pristine monoclinic ZrO₂(1̄11), W atom (in Cl5W; bonded to 5 Cl, and to O of the surface) of reacted WCl6 (split into Cl5W (on O and Zr) and Cl (on Zr)), coverage 0.75 per nm²; r²SCAN ΔSCF on r²SCAN+rVV10 geometries (remark: not checked against measurements; other products may be lower; less sure for a transition metal in a compound); initial-state contribution to the W 4f7/2 core-level shift relative to W bonded to 6 Cl in gas-phase WCl₆: -0.36 eV